Calculated properties

orthorhombic Sr2HfO4 (space group #55), (010) surface plane, 5.2 Å film / DFT-PBE / specific surface energy 1.12 J m-2
Ga3AlGeO8 (space group Cm), neutral O vacancy (site 5 of 8), 26-atom cell, from the pure elements / MACE-MPA-0 (machine-learned potential) / defect formation enthalpy ΔHf 6.12 eV
hexagonal TaWN2 (space group #187), (11-20) surface plane, 4.4 Å film / DFT-PBE / specific surface energy 2.42 J m-2
monoclinic LiH2N (space group #5), neutral point defect Vac_H (site 1 of 2), 32-atom cell / DFT (r2SCAN) / M_tot per cell 1 μ_B / highest spin moment of any atom 0.598 μ_B